According to r2SCAN, LaCuZnGa2 in I-4m2, tetragonal has a density of states N(E) averaged over approximately E_F ± 0.2 eV of 0.372 states/eV per atom, a direction-averaged ω_p of 5.532 eV, an ω_p (basal plane) of 5.295 eV, a bare c-axis plasma frequency ω_p,c of 5.977 eV, a ⟨ρλ⟩ (orientational average) of 13.16 10⁻¹⁶ Ω m² and a basal-plane ρλ of 14.22 10⁻¹⁶ Ω m².